amorphous Hf55Lu34Al11 oxide by r2SCAN with HSE06's shift (remark: a learned potential made the glass) => theoretical Tauc gap 5.54 eV, n(633 nm) 1.994
a-Ta0.68Si0.24La0.08O2.3 by r2SCAN with HSE06's shift (remark: a learned potential made the glass) => theoretical Tauc gap 4.90 eV, n(633 nm) 1.961
amorphous Zr34Si26Hf23Ba17 oxynitride with 29% N by DFT-r2SCAN (remark: a learned potential made the glass) => DC dielectric constant 17.9
a-Si0.59Y0.29Ta0.12O1.915 by DFT-r2SCAN (remark: a learned potential made the glass) => ΔE_form -3.147 eV atom⁻¹
amorphous Sb5Se61S34 by r2SCAN+rVV10 (remark: a learned potential made the glass) => mass density 3.640 g/cm^3, Young's modulus 12.0 GPa, mean coordination number 2.05, average bond length 2.302 Å, per-atom formation energy 0.0816 eV atom⁻¹
a-Ta0.52Ba0.19Ti0.17Ge0.12O2.07 by r2SCAN+rVV10 (remark: a learned potential made the glass) => mass density 6.336 g/cm^3, Young's modulus 74.3 GPa, avg. CN of cations 5.92, average bond length 2.180 Å, per-atom formation energy -3.01 eV atom⁻¹
amorphous Al63Zr37 oxide by r2SCAN with HSE06's shift (remark: a learned potential made the glass) => theoretical Tauc gap 5.49 eV, n(633 nm) 1.904
a-SiAlOxNy (Si:Al = 93:7, O:N = 49:51) by r2SCAN+rVV10 (remark: a learned potential made the glass) => mass density 2.607 g/cm^3, Young's modulus 143 GPa, avg. CN of cations 3.97, average bond length 1.703 Å, per-atom formation energy -1.89 eV atom⁻¹
a-SiYOxNy (Si:Y = 65:35, O:N = 35:65) by r2SCAN+rVV10 (remark: a learned potential made the glass) => mass density 3.861 g/cm^3, Young's modulus 149 GPa, avg. CN of cations 4.84, average bond length 2.033 Å, per-atom formation energy -2.03 eV atom⁻¹
a-Ge0.4As0.06Se0.54 by DFT-r2SCAN (remark: a learned potential made the glass) => DC dielectric constant 15.0
a-Sb0.44S0.56 by r2SCAN+rVV10 (remark: a learned potential made the glass) => mass density 4.204 g/cm^3, Young's modulus 20.0 GPa, mean coordination number 2.53, average bond length 2.531 Å, per-atom formation energy -0.181 eV atom⁻¹
a-Hf0.83Zr0.12La0.05O1.975 by r2SCAN+rVV10 (remark: a learned potential made the glass) => mass density 8.761 g/cm^3, Young's modulus 140 GPa, avg. CN of cations 6.44, average bond length 2.133 Å, per-atom formation energy -3.71 eV atom⁻¹